Calculated properties

At the DFT (r2SCAN) level, Cs2Al2O3F2 [C2/m] shows a mean Bader charge (Cs) of 0.88 e, a mean Bader charge (Al) of 2.57 e, a mean Bader charge (O) of -1.70 e and a mean Bader charge (F) of -0.91 e.

At the r2SCAN+U level, V2P3O11 [P-1] shows an elastic constant (C11) of 153 GPa, an elastic constant (C12) of 69.9 GPa, an elastic constant (C13) of 58.6 GPa, an elastic constant (C22) of 142 GPa, an elastic constant (C23) of 59.1 GPa and an elastic constant (C33) of 139 GPa.

According to r2SCAN+rVV10, Y3Ag3HfSe8 [R-3m] has an energy above hull of 50 meV/atom, a cohesive energy of 4.79 eV/atom, a density of 6.24 g/cm³ and a formation energy with spin-orbit coupling of -1.401 eV/atom.

According to DFT (r2SCAN), GaAu8 [Immm] (remark: metallic, and in good metals electrons carry most of the heat) has a bulk over shear modulus of 14.0, a longitudinal sound speed of 3.03 km/s, a transverse sound speed of 0.77 km/s, a mean sound speed of 0.88 km/s, a Debye temperature of 101 K and a minimum lattice thermal conductivity of 0.38 W/(m K).